Computed values

With r2SCAN+rVV10, we obtain for GST124 in R3m a theoretical electronic band gap of 0.27 eV.
Calculations on the As_Sn⁰ defect in ZnSnAsSb in R3m (supercell size: 28 atoms) with PBE+D3(BJ) yield a D(E) averaged from about 0.4 eV below to about 0.4 eV above EF of 0.133 states/eV per atom.
With r2SCAN, we obtain for the (010) face of ferroelectric sodium nitrite (13.6 Å thick film) a CBM depth below vacuum of 4.34 eV.
Calculations on a freestanding sheet of SnPtS₂Se₂ in Pm (thickness 1 layer) with PBEsol (remark: doubtful: it includes the strain energy of another functional's geometry) yield a cleaving energy of 0.15 J m-2.
With PBE, we obtain for the Ba_Rb defect in rubidium bromide in Immm ((110)-oriented, in-plane biaxial strain of +3%, 1 of 16 sites doped) an a-axis lattice constant of 4.888 Å, a length of lattice vector b of 5.112 Å, a cell length c of 7.229 Å, a doped-site bond distance d_avg, averaged over the 6 nearest neighbours of 3.304 Å and a relative change in volume per atom of 0.847 %.
With LDA, we obtain for the (11-20) surface of ferroelectric LiTaO3 in R3c (7.8 Å film) a CBM depth below vacuum of 4.28 eV.
Calculations on the V_S⁰ defect in WMoS₂Te₂ in P6̄m2 (supercell size: 24 atoms) with PBE+D3(BJ) yield an average outward relaxation of the first-neighbor shell around the defect of -0.019 Å and a largest displacement magnitude among host-lattice atoms of 0.039 Å.
With HSE06, we obtain for the (112̄0) face of PbSnSe₂ in R3̄m (17.3 Å thick film) a theoretical electronic band gap of 0.98 eV.
With PBEsol, we obtain for the (112̄0) face of cesium dichloroiodide in R3̄m (15.0 Å thick film) an IP of 5.66 eV.
Calculations on the (100) face of laurionite-type HPbOBr (3.6 Å thick film) with PET-OMAD-S (machine-learned potential) yield a surface energy of 0.29 J m-2.
Calculations on Zn substituting for Ga in GaAs in P-3m1 (1 in 18) with LDA yield a D(E) averaged from about 0.4 eV below to about 0.4 eV above EF of 0.480 states/eV per atom.
With PBEsol, we obtain for the (010) face of ScIn₂Cu₃O₆ in C2/m (4.9 Å thick film) an IP of 4.64 eV.
With r2SCAN+rVV10, we obtain for SnSb₂Te₄ in R3̄m a theoretical largest gap near EF of 0.205 eV and a theoretical HOMO-LUMO energy gap ΔEHL of 0.205 eV.
With PBE, we obtain for magnesium metasilicate in C2/m an electron band mass of 0.39 m_e.
With rev-vdW-DF2, we obtain for a freestanding sheet of Fe₂AsCl in P4mm (2 ML) (remark: doubtful) a work function Φ of 5.35 eV.
Calculations on a sheet of 1T-HfSe2 in P-3m1 (4 layers) with r2SCAN+rVV10 yield an IP of 5.78 eV.